Formula, Symmetry, System, Method, Remark, Result
Co on Te's site in free-standing monolayer 2H-MoTe2, -, -, HSE06, such values missed their lab check, transition level above valence band (+1/0) 0.33 eV; transition level below conduction band (+1/0) 1.24 eV; transition level relative to the vacuum level (+1/0) -4.89 eV; transition level above valence band (0/-1) 1.07 eV; transition level below conduction band (0/-1) 0.50 eV; transition level relative to the vacuum level (0/-1) -4.14 eV
diamond cubic Si, Fd-3m, "Bi on Si's site next to a vacancy of Si, net spin 2 μB at charge +1 and 1 μB at charge 0", HISS, the spin is unsure; may be a broken-symmetry spin state; this method missed its lab check, transition level above valence band (+1/0) 0.29 eV; transition level below conduction band (+1/0) 1.13 eV
one Ge atom dissolved in the fluorosilicate dielectric (SiOF) with 7% F, -, mean of per-cell minimum-energy sites, PBEsol on r2SCAN geometries, not checked against measurements; the glass is a bond-switching model, transition level above valence band (+2/+1) 1.97 eV; transition level above valence band (+1/0) 2.84 eV
zinc(II) selenide, -, substitutional tin impurity at the selenium site (Sn_Se), r2SCAN with HSE06 band edges, an unsure finite-size correction; may be too deep; the host's gap may be too narrow, transition level above valence band (+4/+2) 0.30 eV; transition level below conduction band (+4/+2) 2.12 eV
α-aluminium oxide, -, "interstitial ruthenium (Ru_i), N↑ − N↓ equivalent to 1 μB at q = +3 and 0 μB at q = +2, higher-lying local minimum at q = +3", HISS, this method missed its lab check, transition level above valence band (+3/+2) 2.32 eV; transition level below conduction band (+3/+2) 7.13 eV
tetragonal GeSi3, P-4m2, "substitutional potassium impurity at the silicon site (K_Si), ordered alloy, 2g site coordinated by 2 Si and 2 Ge, mean distance 2.38 Å", DD-RSH-CAM, a charge may not be stable; this method missed its lab check, transition level above valence band (0/-2) 0.86 eV; transition level below conduction band (0/-2) 0.04 eV
anatase titania, I41/amd, interstitial potassium (K_i), HSE06 + a hydrogenic model with r2SCAN's band mass, a lower state may be missing; the host's gap is unsure; this method missed its lab check, transition level above valence band (+1/0) 3.68 eV; transition level below conduction band (+1/0) 0.00 eV
Nb on Mo's site beside N on S's site in free-standing monolayer 2H-MoS2, -, -, rev-vdW-DF2, such values missed their lab check, transition level above valence band (0/-1) 0.89 eV; transition level below conduction band (0/-1) 0.84 eV; transition level relative to the vacuum level (0/-1) -5.27 eV; transition level above valence band (-1/-2) 1.89 eV; transition level below conduction band (-1/-2) -0.16 eV; transition level relative to the vacuum level (-1/-2) -4.27 eV
Ga on W's site in free-standing monolayer 2H-WS2, -, -, r2SCAN+rVV10 with spin–orbit coupling, such values missed their lab check, transition level above valence band (+1/0) -0.18 eV; transition level below conduction band (+1/0) 1.89 eV; transition level relative to the vacuum level (+1/0) -5.90 eV; transition level above valence band (0/-1) 0.92 eV; transition level below conduction band (0/-1) 0.79 eV; transition level relative to the vacuum level (0/-1) -4.80 eV
monoclinic Al3YN4, Cm, "substitutional hafnium impurity at the aluminum site (Hf_Al), atomically ordered alloy, substitution at the 2a Wyckoff site, 4 neighbouring N atoms, average site–N distance 1.95 Å", HSE06, "spin-orbit coupling matters here, and is left out; less sure for a partly filled d or f shell; the host's gap may be too narrow; this method missed its lab check", transition level above valence band (+1/0) 3.66 eV; transition level below conduction band (+1/0) 0.08 eV
cubic yttrium(III) oxide, -, "complex formed by an oxygen vacancy defect and an yttrium vacancy defect (v_O–v_Y), minimum-energy configuration at every charge state", DD-r2SCAN, its two charges lie on unlike sites or axes; not checked against measurements, transition level above valence band (-1/-2) 5.02 eV; pressure coefficient of the transition level's height above the valence band (-1/-2) 18 meV/GPa; pressure coefficient of the transition level's depth below the conduction band (-1/-2) 12 meV/GPa
an extra Al atom in amorphous La2Si2O7, -, mean over cells' lowest sites, PBEsol on r2SCAN geometries, not checked against measurements; a learned potential made the glass, transition level above valence band (+3/+1) 3.13 eV